Calculated properties

K4NO11Sb2Ta2 (space group P4mm, No. 99), pair arrangement: intermediate by B3LYP → theoretical gap between filled and empty levels 1.948 eV, net spin moment of the cell 2 μB, largest spin moment on one atom 1.323 μB